Simulation summary

* FeAu2 in C2/m: r²SCAN average QTAIM atomic volume of Fe 11.0 Å³, average QTAIM atomic volume of Au 18.4 Å³
* AgCa8Sn2 in #12: r²SCAN average QTAIM atomic volume of Ca 19.8 Å³, average QTAIM atomic volume of Ag 71.6 Å³, average QTAIM atomic volume of Sn 64.1 Å³
* La6SbSn in #123: r²SCAN average QTAIM atomic volume of La 28.7 Å³, average QTAIM atomic volume of Sn 41.5 Å³, average QTAIM atomic volume of Sb 41.1 Å³
* AgCsTe3 in #15: r²SCAN+rVV10 average QTAIM atomic volume of Cs 38.7 Å³, average QTAIM atomic volume of Ag 25.6 Å³, average QTAIM atomic volume of Te 40.9 Å³
* Cd2MgSe3 in #44: r²SCAN+rVV10 average QTAIM atomic volume of Mg 6.8 Å³, average QTAIM atomic volume of Cd 22.0 Å³, average QTAIM atomic volume of Se 38.1 Å³
* CaCl8Sn2Sr in #2: r²SCAN+rVV10 average QTAIM atomic volume of Sr 19.4 Å³, average QTAIM atomic volume of Ca 13.5 Å³, average QTAIM atomic volume of Sn 24.1 Å³, average QTAIM atomic volume of Cl 33.7 Å³
* BaYAuTe3 in P21/m: r²SCAN+rVV10 average QTAIM atomic volume of Ba 28.1 Å³, average QTAIM atomic volume of Y 16.2 Å³, average QTAIM atomic volume of Au 24.4 Å³, average QTAIM atomic volume of Te 42.6 Å³
* Ag3Cl6Hg in #14: r²SCAN+rVV10 average QTAIM atomic volume of Ag 18.5 Å³, average QTAIM atomic volume of Hg 19.7 Å³, average QTAIM atomic volume of Cl 25.4 Å³
* AlIr2La2 in #64: r²SCAN average QTAIM atomic volume of La 21.8 Å³, average QTAIM atomic volume of Ir 28.7 Å³, average QTAIM atomic volume of Al 10.7 Å³
* CsOsO3N (cesium osmiamate) in #62: r²SCAN average QTAIM atomic volume of Cs 35.0 Å³, average QTAIM atomic volume of Os 13.3 Å³, average QTAIM atomic volume of O 18.5 Å³, average QTAIM atomic volume of N 19.9 Å³
* C6H18Cl4P2W in P21/c: r²SCAN+rVV10 average QTAIM atomic volume of W 13.7 Å³, average QTAIM atomic volume of C 12.6 Å³, average QTAIM atomic volume of P 10.9 Å³, average QTAIM atomic volume of H 6.7 Å³, average QTAIM atomic volume of Cl 31.0 Å³
* Zn11Zr3 in #71: r²SCAN average QTAIM atomic volume of Zr 15.7 Å³, average QTAIM atomic volume of Zn 15.8 Å³